Simulation summary

According to DFT (r2SCAN), Mg$_{2}$ZrIr$_{3}$ in Cmmm has a mass density of 12.59 g/cm3, an energy above the lowest-energy combination of other phases of -2 meV/atom, a cohesive energy per atom of 5.78 eV per atom and a DOS at E$_{F}$ of 0.25 per eV per atom.
According to optB86b-vdW, 1T-ZrTe2 in P-3m1 has a mass density of 6.45 g/cm3, an energy above the lowest-energy combination of other phases of -51 meV/atom and a DOS at E$_{F}$ of 0.32 per eV per atom. As measured, ZrTe2 (P-3m1) has a density of 6.38 g/cm³.
According to r2SCAN+rVV10, Zr$_{8}$ON$_{2}$ in C2/m has a mass density of 6.71 g/cm3, an energy above the lowest-energy combination of other phases of 10 meV/atom, a cohesive energy per atom of 6.82 eV per atom and a DOS at E$_{F}$ of 0.58 per eV per atom.
At the DFT (r2SCAN) level, Mg$_{31}$TlGe$_{16}$ in I-43m shows a mass density of 3.38 g/cm3, an energy above the lowest-energy combination of other phases of 24 meV/atom, a cohesive energy per atom of 2.76 eV per atom and a DOS at E$_{F}$ of 0.14 per eV per atom.